DFT results

When a surface Hf atom (bonded to 6 O, and to C of the adsorbate; 0.8 Å below the adsorbate-free surface's top heavy atom) beside intact adsorbed AlMe3 on clean (-111)-oriented monoclinic HfO2 surface (surface concentration Γ = 0.76 nm⁻²) is calculated with r2SCAN on r2SCAN+rVV10 geometries, the initial-state Bader charge of Hf (no core hole) is 2.63 e and the q_Bader(Hf) with the core hole (hole charge included) is 2.73 e.